Calculated properties

Formula & Space group & Case & Theory & Remark & Result \\
\hline
tetragonal ordered MnPt5As0.5P0.5 & I4/mmm & collinear AFM, moments changing sign from one (101) plane to the next & DFT (r2SCAN) & - & DOS near EF (about ±0.4 eV) 0.501 states/eV per atom; largest on-site spin moment 4.329 Bohr magnetons; energy difference ΔE with respect to the ferromagnetically initialised state 68.88 meV per Mn atom \\
orthorhombic hafnium cobalt germanide (HfCoGe) & Pnma & +0.5% [010] uniaxial strain & DFT (r2SCAN) & - & DOS near EF (about ±0.4 eV) 0.659 states/eV per atom; strain energy Es 0.247 meV/atom; longitudinal stress in uniaxial tension (+) or compression (−) 1.020 GPa \\
trigonal C8Si5Ti3 & P3m1 & - & rev-vdW-DF2 & - & DOS near EF (about ±0.4 eV) 0.455 states/eV per atom; spin polarization near the Fermi level 4.71 %; largest on-site spin moment 0.219 Bohr magnetons \\
triclinic CNNbTa & P-1 & - & MS-PBEl & - & DOS near EF (about ±0.4 eV) 0.294 states/eV per atom \\
In5BN5P & Cm & - & DFT (PBEsol) & - & DOS near EF (about ±0.4 eV) 0.038 states/eV per atom \\
Ba8InN4 & R-3m & on the lattice of Sr8InN4 & BLYP & doubtful: the average over energy may be far from the value at the Fermi level itself, and can even change the other way & DOS near EF (about ±0.4 eV) 0.534 states/eV per atom \\
monoclinic magnesium cobalt copper oxide (Mg2CoCu3O6) & Pm & parallel spin alignment & DFT (r2SCAN) & - & DOS near EF (about ±0.4 eV) 0.345 states/eV per atom; spin polarization near the Fermi level 4.81 %; largest on-site spin moment 2.397 Bohr magnetons \\
VSn4 & I-42m & - & DFT (r2SCAN) & doubtful & DOS near EF (about ±0.4 eV) 0.398 states/eV per atom; largest on-site spin moment 2.055 Bohr magnetons \\
tetragonal Ca3Cl2Cu2O4 & I4/mmm & biaxial ε∥ = -1%, (100) plane & DFT (LDA) & - & DOS near EF (about ±0.4 eV) 0.147 states/eV per atom \\
rhombohedral strontium ruthenium selenide (Sr3RuSe6) & R-3c & - & DFT (r2SCAN) & doubtful: the average over energy may be far from the value at the Fermi level itself, and can even change the other way & DOS near EF (about ±0.4 eV) 0.624 states/eV per atom \\
Ti5Al4 & P63/mcm & - & DFT (PBEsol) & - & DOS near EF (about ±0.4 eV) 0.886 states/eV per atom \\
trigonal Pt3S3Se7Ti2 & P3m1 & - & rev-vdW-DF2 & - & DOS near EF (about ±0.4 eV) 0.320 states/eV per atom \\
trigonal Al3As2B3Sb4 & P3m1 & biaxial ε∥ = -1.6%, (0001) plane & DFT (PBEsol) & - & DOS near EF (about ±0.4 eV) 0.170 states/eV per atom; strain energy Es 3.031 meV/atom; mean in-plane stress σ∥ (positive = tensile) -1.523 GPa \\
tetragonal holmium monoselenide & I4/mmm & - & DFT (PBEsol) & doubtful & DOS near EF (about ±0.4 eV) 2.446 states/eV per atom \\
tetragonal intermetallic PdGa5 & I4/mcm & strained +4.5% in shear between [110] and [001] & DFT (PBEsol) & - & DOS near EF (about ±0.4 eV) 0.267 states/eV per atom; strain energy Es 3.478 meV/atom; shear stress 1.478 GPa \\
tetragonal intermetallic Sc4Hf2TlIn & P4/mmm & biaxial ε∥ = +1.5%, (001) plane & DFT (PBEsol) & - & DOS near EF (about ±0.4 eV) 1.005 states/eV per atom; strain energy Es 2.623 meV/atom; mean in-plane stress σ∥ (positive = tensile) 1.067 GPa \\
trigonal zirconium niobium carbide (ZrNbC2) & P-3m1 & - & vdW-DF-cx & - & DOS near EF (about ±0.4 eV) 0.286 states/eV per atom \\
trigonal intermetallic Nb4CoPtAl6 & P-3m1 & - & DFT (r2SCAN) & - & DOS near EF (about ±0.4 eV) 0.547 states/eV per atom \\
tetragonal platinum nickel phosphide (Pt5NiP) & P4/mmm & - & vdW-DF & - & DOS near EF (about ±0.4 eV) 1.000 states/eV per atom; largest on-site spin moment 0.783 Bohr magnetons \\
Ta6HfRu & Fmmm & - & DFT (r2SCAN) & - & DOS near EF (about ±0.4 eV) 0.966 states/eV per atom \\
Pd3Pt2Ni3 & R3m & spins ferromagnetic & DFT (LDA) & - & DOS near EF (about ±0.4 eV) 1.549 states/eV per atom; spin polarization near the Fermi level -38.81 %; largest on-site spin moment 0.787 Bohr magnetons \\
orthorhombic Si4TaTi2W4Zr & Amm2 & at the lattice parameters of Hf2ZrTaW4Si4 & DFT (r2SCAN) & - & DOS near EF (about ±0.4 eV) 0.689 states/eV per atom; shear modulus (VRH average) 106.0 GPa; E_Hill 267.3 GPa; polycrystalline Poisson's ratio ν (Hill average) 0.261; longitudinal wave velocity of the polycrystalline aggregate 5.561 km s⁻¹; polycrystalline shear wave velocity 3.164 km s⁻¹ \\
Cu2SiTe3 & Cm & Cm order & DFT (PBEsol) & - & DOS near EF (about ±0.4 eV) 0.340 states/eV per atom; relative energy vs. Cc ordering 62.05 meV/atom \\
Pt4Ag2InGa & P4/mmm & +2% biaxial strain in the (001) plane, other dimensions held & DFT (PBEsol) & - & DOS near EF (about ±0.4 eV) 0.293 states/eV per atom; strain energy Es 13.95 meV/atom; mean in-plane stress σ∥ (positive = tensile) 6.805 GPa \\